When GeSO3 in P21/m is calculated with r²SCAN, the mean electron mass is 0.89 electron masses.